Q: What does DD-PBE0 on HSE06 geometries give for Ta on Al's site in α-Al2O3 in R-3c (charge -3, spin 1/2, about C1 symmetry, nucleus: Al with 6 O at 1.72 to 2.02 Å, 3.5 Å from the atom with the most spin) (remark: this charge is never the stable one; the isotropic part lacks core polarization)?
A: The isotropic component of the aluminum-27 hyperfine interaction is 13.8 MHz and the b(²⁷Al) = (A∥ − A_iso)/2 is 0.97 MHz.

Task: estimate the r2SCAN on HSE06 geometries result for a substitutional Pd impurity at the Al site in wurtzite aluminium nitride (charge -1, spin 1, about Cs symmetry, nucleus: Al with 4 N at 1.89 to 1.91 Å, 4.94 Å from the atom with the most spin) (remark: the isotropic part lacks core polarization).
Answer: isotropic component of the aluminum-27 hyperfine interaction 6.11 MHz and b(²⁷Al) = (A∥ − A_iso)/2 0.72 MHz